## YZn [Cmcm]
DFT-r2SCAN results
N(E_F): 0.87 per eV per atom

## CaW2Al4 [I4/mmm, tetragonal]
DFT-r2SCAN results
N(E_F): 0.51 per eV per atom